DFT results

vdW-DF-C09 run on tetragonal ZrTi2Pd (space group P4/mmm) finished: atomic volume = 17.2 Å³/atom
r²SCAN run on cubic SrTeF6 (space group Fm-3m) (remark: without LO-TO splitting) finished: highest phonon wavenumber at q = 0 (without LO–TO splitting) = 568 cm^-1